r2SCAN run on monoclinic CuAl (space group C2/m, #12), substitutional F (F_Al) in the off-centre configuration, Al 2d site, unit cell with β = 125° finished: Ω_rel (supercell size: 240 sites) = 1.6 Å^3, d_min(defect–Al) = 1.87 Å, off-center displacement of the F defect atom = 1.38 Å, Bader net charge of the fluorine atom forming the defect = -1.00 e
DD-r2SCAN run on diamond cubic Si (space group Fd-3m), As on Si's site next to Ga on Si's site, in its lowest form at each charge finished: relaxation volume ΔV_rel of the 0 charge state = 4.8 Å^3, slope of the defect formation energy versus biaxial strain in the (001) plane (tensile positive) for charge state 0 = -38 meV/%, strain derivative of the defect formation energy under uniaxial tension along [110], charge state 0 = -18 meV/%
DD-r2SCAN run on 3C-carborundum (space group F-43m, #216), substitutional Fe on the Si site, lowest-energy structure taken separately for each charge (remark: not checked against measurements) finished: relaxation volume ΔV_rel of the 0 charge state = 3.3 Å^3, slope of the defect formation energy versus biaxial strain in the (001) plane (tensile positive) for charge state 0 = -66 meV/%, strain derivative of the defect formation energy for uniaxial stress along [110] (tensile strain positive), charge state 0, minimum over defect orientations = -58 meV/%, strain derivative of the defect formation energy for uniaxial stress along [110] (tensile strain positive), charge state 0, maximum over defect orientations = -12 meV/%
HSE06 run on wurtzite aluminium nitride, substitutional Zn on the Al site complexed with substitutional O on the N site, lowest-energy structure taken separately for each charge (remark: not checked against measurements) finished: relaxation volume in charge state +1 with the Fermi level at the valence band maximum = 2.9 Å^3, defect relaxation volume in charge state +1 at E_F = E_CBM = 9.9 Å^3, change in formation energy per unit tensile biaxial strain in the (001) plane for charge state +1 with the Fermi level at the valence band maximum = -15 meV/%, dE_f/dε for uniaxial stress ∥ [100] (ε > 0 in tension, q = +1, E_F = E_VBM, min. over orientations) = -9 meV/%, maximum strain derivative of the defect formation energy over orientations, uniaxial tension along [100], charge state +1, Fermi level at the VBM = -4 meV/%
HSE06 run on ferroelectric orthorhombic hafnium(IV) oxide, N interstitial, ground-state configuration along the migration path (remark: depends on the cell's size; a rival form or path lies close; not checked against measurements) finished: relaxation volume in charge state -3 with the Fermi level at the valence band maximum = 11.2 Å^3, defect relaxation volume in charge state -3 at E_F = E_CBM = 7.0 Å^3
HSE06 run on HfZrO4 (space group Pc), La on Hf's site next to interstitial H, an ordered alloy, in its lowest form at each charge (remark: not checked against measurements) finished: relaxation volume ΔV_rel of the 0 charge state = 15.2 Å^3, slope of the defect formation energy versus biaxial strain in the (001) plane (tensile positive) for charge state 0 = -282 meV/%, strain derivative of the defect formation energy under uniaxial tension along [100], charge state 0 = -88 meV/%
HSE06 run on sapphire (aluminum(III) oxide), vacancy on the O sublattice complexed with substitutional N on the O site, lowest-energy structure taken separately for each charge (remark: not checked against measurements) finished: relaxation volume in charge state +1 with the Fermi level at the valence band maximum = 4.8 Å^3, defect relaxation volume in charge state +1 at E_F = E_CBM = 13.0 Å^3, change in formation energy per unit tensile biaxial strain in the (001) plane for charge state +1 with the Fermi level at the valence band maximum = -25 meV/%, dE_f/dε for uniaxial stress ∥ [100] (ε > 0 in tension, q = +1, E_F = E_VBM, min. over orientations) = -47 meV/%, maximum strain derivative of the defect formation energy over orientations, uniaxial tension along [100], charge state +1, Fermi level at the VBM = 16 meV/%
r2SCAN run on cubic platinum (space group Fm-3m, #225), H_i migration, rate-limiting transition state for 3D diffusion, H adjacent to 6 Pt (remark: run without spin, though r2SCAN would give the crystal moments; rough, from a coarse k-mesh) finished: relaxation volume = 3.6 Å^3
HSE06 run on α-quartz silicon(IV) oxide (space group P3221, #154), B interstitial, ground-state configuration along the migration path (remark: a rival form or path lies close; not checked against measurements) finished: relaxation volume in charge state +3 with the Fermi level at the valence band maximum = -12.1 Å^3, defect relaxation volume in charge state +3 at E_F = E_CBM = 38.4 Å^3
r2SCAN run on monoclinic indium gallium zinc oxide (space group P2/m, #10), substitutional N on the O site complexed with Ga on the Zn site, cation-ordered structure, lowest-energy configuration for each charge state (remark: not checked against measurements) finished: relaxation volume ΔV_rel of the 0 charge state = -0.6 Å^3, slope of the defect formation energy versus biaxial strain in the (001) plane (tensile positive) for charge state 0 = 38 meV/%, strain derivative of the defect formation energy under uniaxial tension along [100], charge state 0 = 13 meV/%
r2SCAN run on δ-titanium(III) nitride, O interstitial, ground-state configuration along the migration path (remark: not checked against measurements) finished: relaxation volume = 11.6 Å^3
r2SCAN (VASP) run on cubic germanium (space group Fd-3m, #227), Bi_Ge at the (111) intrinsic stacking fault, q = 0, impurity together with the carrier it contributes, as at high dopant concentration finished: defect relaxation volume away from the fault, in the bulk-like region = 23.1 Å^3
r2SCAN run on PtAl2 (space group Fm-3m), interstitial Al finished: Ω_rel (supercell size: 192 sites) = 6.7 Å^3, d_min(defect–Al) = 2.71 Å, Bader net charge of the aluminum atom forming the defect = 1.70 e
r2SCAN run on monoclinic ZrO2 (space group P21/c), Pd on Zr's site, in its lowest form at each charge (remark: not checked against measurements) finished: relaxation volume in charge state -2 with the Fermi level at the valence band maximum = 4.6 Å^3, defect relaxation volume in charge state -2 at E_F = E_CBM = 4.3 Å^3, change in formation energy per unit tensile biaxial strain in the (001) plane for charge state -2 with the Fermi level at the valence band maximum = -180 meV/%, strain sensitivity of the charged-state formation energy at the VBM, q = -2, uniaxial tensile stress along [100], signed per unit tensile strain = -68 meV/%
DD-r2SCAN run on wurtzite gallium mononitride (space group P63mc, #186), substitutional B on the Ga site complexed with substitutional As on the N site, lowest-energy structure taken separately for each charge (remark: not checked against measurements) finished: relaxation volume in charge state +1 with the Fermi level at the valence band maximum = 5.1 Å^3, defect relaxation volume in charge state +1 at E_F = E_CBM = 11.1 Å^3, change in formation energy per unit tensile biaxial strain in the (001) plane for charge state +1 with the Fermi level at the valence band maximum = -122 meV/%, dE_f/dε for uniaxial stress ∥ [100] (ε > 0 in tension, q = +1, E_F = E_VBM, min. over orientations) = -49 meV/%, maximum strain derivative of the defect formation energy over orientations, uniaxial tension along [100], charge state +1, Fermi level at the VBM = -26 meV/%
PBEsol run on zinc-blende gallium monophosphide, vacancy on the Ga sublattice complexed with substitutional Si on the Ga site, ground-state configuration along the migration path (remark: not checked against measurements) finished: relaxation volume in charge state -2 with the Fermi level at the valence band maximum = -20.7 Å^3, defect relaxation volume in charge state -2 at E_F = E_CBM = -13.9 Å^3
r2SCAN run on Al3Sc (space group Pm-3m), Mg on Al's site finished: Ω_rel (supercell size: 216 sites) = 6.1 Å^3, d_min(defect–Al) = 2.91 Å, Bader net charge of the magnesium atom forming the defect = 1.47 e
r2SCAN run on tetragonal diplatinum silicide (space group I4/mmm, #139), Pt self-interstitial (remark: may depend on the cell's size) finished: Ω_rel (supercell size: 216 sites) = 15.5 Å^3, d_min(defect–Si) = 2.52 Å, Bader net charge of the platinum atom forming the defect = -0.50 e
PBEsol run on bixbyite In2O3 (space group Ia-3), interstitial Be, in the lowest form on its migration path (remark: a rival form or path lies close; not checked against measurements) finished: relaxation volume in charge state +2 with the Fermi level at the valence band maximum = 11.9 Å^3, defect relaxation volume in charge state +2 at E_F = E_CBM = 22.5 Å^3
r2SCAN run on orthorhombic nickel monosilicide (space group Pnma, #62), H bound to the Ni vacancy, H adjacent to 1 Ni and 1 Si (remark: rough, from a coarse k-mesh) finished: relaxation volume = -1.4 Å^3
DD-r2SCAN run on β-gallium sesquioxide (space group C2/m, #12), substitutional Mg on the Ga site, lowest-energy structure taken separately for each charge (remark: not checked against measurements) finished: relaxation volume ΔV_rel of the 0 charge state = 4.1 Å^3